Computed values

MACE-MPA-0 (machine-learned potential) predicts that cobalt pentlandite (Co9S8) (+0.75% biaxial strain in the (110) plane) has a strain-induced change in total energy of 1.086 meV/atom and an average of the two in-plane principal stresses (tension taken as positive) of 1.673 GPa.

PBEsol predicts that HgZn2O3 (space group R3) (+3.6% biaxial strain in the (0001) plane, other dimensions held) has a strain-induced change in total energy of 22.31 meV/atom and an average of the two in-plane principal stresses (tension taken as positive) of 7.241 GPa.

PBEsol gives trigonal Al3P2As (space group P3m1) (+1% uniaxial strain along [0001]) a strain-induced change in total energy of 0.932 meV/atom and a stress along the uniaxial loading direction (positive for tension) of 1.456 GPa.

MACE-MPA-0 (machine-learned potential) predicts that cubic CsKO (space group F-43m) (+1.6% biaxial strain in the (111) plane) has a strain-induced change in total energy of -0.482 meV/atom and an average of the two in-plane principal stresses (tension taken as positive) of -0.088 GPa.

MACE-MPA-0+D3(BJ) (machine-learned potential) predicts that rhombohedral ScIn2GaO6 (space group R3) (-1.6% uniaxial strain along [11-20]) has a strain-induced change in total energy of 1.839 meV/atom and a stress along the uniaxial loading direction (positive for tension) of -3.066 GPa.

PET-OMAD-S (machine-learned potential) gives monoclinic Sn2Ge3Si3 (space group Pm) (+2.4% biaxial strain in the (001) plane, other dimensions held) a strain-induced change in total energy of 12.38 meV/atom and an average of the two in-plane principal stresses (tension taken as positive) of 3.202 GPa.

r2SCAN predicts that TiO2-II (-1.5% uniaxial strain along [001]) has a strain-induced change in total energy of 2.033 meV/atom and a stress along the uniaxial loading direction (positive for tension) of -4.220 GPa.

rigid-ion Morse (force field) gives tetragonal MgZn3O4 (space group I-42m) (-1.5% biaxial strain in the (001) plane) a strain-induced change in total energy of 1.344 meV/atom and an average of the two in-plane principal stresses (tension taken as positive) of -1.266 GPa.

LDA predicts that stishovite (SiO2) (space group P4_2/mnm) (+1.2% uniaxial strain along [110]) has a strain-induced change in total energy of 2.006 meV/atom and a stress along the uniaxial loading direction (positive for tension) of 6.921 GPa.

PW91 gives trigonal InGaSb2 (space group P3m1) (-2% biaxial strain in the (0001) plane) a strain-induced change in total energy of 8.717 meV/atom and an average of the two in-plane principal stresses (tension taken as positive) of -1.992 GPa.

PET-MAD-S 1.6 (machine-learned potential) predicts that monoclinic Ni2PI (space group Cm) (+3.6% biaxial strain in the (001) plane, other dimensions held) has a strain-induced change in total energy of 34.05 meV/atom and an average of the two in-plane principal stresses (tension taken as positive) of 7.962 GPa.

MACE-MPA-0 (machine-learned potential) gives Mg3CdHgSSe4 (space group Pm) (-1.2% biaxial strain in the (001) plane) a strain-induced change in total energy of 2.118 meV/atom and an average of the two in-plane principal stresses (tension taken as positive) of -1.031 GPa.

GFN1-xTB (tight binding) predicts that Pb2Bi2Se5 (space group P-3m1) (+1% biaxial strain in the (0001) plane) has a strain-induced change in total energy of 1.315 meV/atom and an average of the two in-plane principal stresses (tension taken as positive) of 0.807 GPa.

PET-OMat-S (machine-learned potential) gives rhombohedral V3MoO6 (space group R3) (+2.4% biaxial strain in the (0001) plane) a strain-induced change in total energy of 11.04 meV/atom and an average of the two in-plane principal stresses (tension taken as positive) of 6.642 GPa.

SevenNet-0 (machine-learned potential) predicts that monoclinic Fe2Co3PtNi6 (space group Pm) (+1% biaxial strain in the (010) plane) has a strain-induced change in total energy of 1.134 meV/atom and an average of the two in-plane principal stresses (tension taken as positive) of 1.560 GPa.

LDA gives monoclinic Pb5S4Se (space group C2/m) (+3% biaxial strain in the (001) plane, other dimensions held) a strain-induced change in total energy of 21.21 meV/atom and an average of the two in-plane principal stresses (tension taken as positive) of 4.128 GPa.

PET-OMat-S (machine-learned potential) gives Cr2AlAs (space group P21) (-1.5% biaxial strain in the (100) plane) a strain-induced change in total energy of 3.943 meV/atom and an average of the two in-plane principal stresses (tension taken as positive) of -3.188 GPa.

PBE gives Zn2SSe (space group P3m1) (-1.5% uniaxial strain along [11-20]) a strain-induced change in total energy of 1.333 meV/atom and a stress along the uniaxial loading direction (positive for tension) of -1.232 GPa.

optB88-vdW gives an ultrathin sheet of ZrMoS4 (+3.6% biaxial strain in its plane) a strain-induced change in total energy of 33.34 meV/atom and a mean in-plane stress (σxx + σyy)/2 (negative in compression) of 4.124 N/m.

PET-OMAD-S (machine-learned potential) gives an ultrathin sheet of TaMoS4 (+0.5% uniaxial strain in its plane, at right angles to a shortest lattice vector) a strain-induced change in total energy of 0.214 meV/atom and a uniaxial stress (tension positive) of 0.456 N/m.

PBEsol gives HfZrO4 (space group P21/m) (+0.5% uniaxial strain along [100]) a strain-induced change in total energy of 0.190 meV/atom and a stress along the uniaxial loading direction (positive for tension) of 1.513 GPa.

PBEsol gives an ultrathin sheet of BiSbS3 (+1.6% biaxial strain in its plane) a strain-induced change in total energy of 2.240 meV/atom and a mean in-plane stress (σxx + σyy)/2 (negative in compression) of 0.966 N/m.

r²SCAN+D3(BJ) gives trigonal Te (space group P3121) (-2.4% biaxial strain in the (0001) plane, other dimensions held) a strain-induced change in total energy of 5.868 meV/atom and an average of the two in-plane principal stresses (tension taken as positive) of -1.177 GPa.

PET-MAD-S 1.6 (machine-learned potential) predicts that Sn7Ge3Si6 (space group Pm) (+1.5% biaxial strain in the (010) plane) has a strain-induced change in total energy of 4.025 meV/atom and an average of the two in-plane principal stresses (tension taken as positive) of 1.590 GPa.